We ran DFT-r2SCAN on Ge2TaTi2 (P4/mbm, no. 127) and found that its shear modulus G is 98 GPa and its Young's modulus is 244 GPa.
We ran DFT-r2SCAN on AgCo6Y12 (Im-3, no. 204) and found that its max. atomic moment is 0.91 Bohr magnetons, its spontaneous magnetization is 0.02 T, its absolute DOS spin polarization at E_F is 38 % and its E(lowest non-FM order) − E(FM) is 10 meV per magnetic atom.
We ran DFT-r2SCAN on Sc4CuGa3 (Amm2) and found that its magnetic moment is 0.2 Bohr magnetons per atom.
When Au2Bi4Tl (P42/mnm, no. 136) is calculated with r2SCAN+rVV10, the magnetic moment is 0.0 Bohr magnetons per atom.